First-principles data

| Compound | System | Functional | Remark | Change in the electron barrier on polarization switching (pointing away from the electrode minus toward it) [eV] |
|---|---|---|---|---|
| polar Pca2_1 Hf<sub>0.5</sub>Zr<sub>0.5</sub>O<sub>2</sub>(111) slab between the (0001) faces of two ruthenium electrodes shorted together | 6 cation planes thick, ordered alloy, hcp Ru strained to fit the film, abrupt single-domain model, polarization counted from cubic fluorite, with Zr in place of all the outermost cations at its top interface, at the top electrode | LDA on r²SCAN+rVV10 geometries | the same calculation in r2SCAN+rVV10 missed its lab check; includes any change in the interface's bonding | -0.24 |